When GdSc3(BO3)4 [R32, rhombohedral] is calculated with r²SCAN, the Gd magnetic moment is 6.90 Bohr magnetons.